ScAl2InN4 (No. 47) | r2SCAN meta-GGA (remark: doubtful: the cell and its end members may not have kept one structure) | Sc3InN4–Al3InN4 mixing energy (Pmmm endmembers as reference) 130.5 meV per atom
Sc2AlInN4 (Pmmm) | DFT (PBE) (remark: doubtful: it includes the strain energy of another functional's geometry) | Sc3InN4–Al3InN4 mixing energy (Pmmm endmembers as reference) 38.65 meV per atom